Computed values

Ga₃BN₂P₂ (P4̄m2)
functional: HSE06
formation enthalpy: -0.33 eV/atom

Ti₃Al₅ (Cmmm)
functional: r2SCAN
formation enthalpy: -0.43 eV/atom

LuRu₂ (Fd3̄m)
functional: WC
formation enthalpy: -0.31 eV/atom

Nb₅V₃Au₄ (P1)
functional: HSE06
formation enthalpy: -0.05 eV/atom

KGaPo₂ (I4/mcm)
functional: optB88-vdW
remark: doubtful: it includes the strain energy of another functional's geometry
formation enthalpy: -0.56 eV/atom

Au2SrSnCl6 (R-3)
functional: MACE-MPA-0 (machine-learned potential)
remark: doubtful: it relaxed to a cell whose proportions differ from the given one's by over 8%
formation enthalpy: -1.12 eV/atom

CoAl (P213)
functional: PET-OMat-S (machine-learned potential)
formation enthalpy: -0.42 eV/atom
measured: CoAl (Pm-3m): formation enthalpy -26 kcal/mol, or -0.564 eV/atom (298 K)

Ga₇PAs₅Sb (R3m)
functional: PBEsol
formation enthalpy: -0.28 eV/atom

InGa3As2Sb2 (Amm2)
functional: PET-OMAD-S (machine-learned potential)
formation enthalpy: -0.16 eV/atom

ordered In₀.₂₅Al₀.₇₅P₀.₇₅As₀.₂₅ (Pmm2)
functional: HSE06
remark: doubtful: it includes the strain energy of another functional's geometry
formation enthalpy: -0.59 eV/atom

ZrTiNSe (R3m)
functional: rMS-RPBEl
formation enthalpy: -1.30 eV/atom

SrZnOTe (P6₃mc)
functional: PBEsol
formation enthalpy: -1.65 eV/atom